Computed values

Compound	Symmetry	System	Functional	Remark	Result
AlB2N3	P3m1	-	rev-vdW-DF2	doubtful: the cell's symmetry or starting geometry may have kept it from a lower structure	DOS within ~0.4 eV of E_F 0.197 states/eV per atom
alpha-SnO	P4/nmm	+1.5% biaxial strain in the (001) plane	r2SCAN+rVV10	-	strain-induced change in total energy 4.122 meV/atom; ⟨σ_∥⟩ (tension positive) 2.741 GPa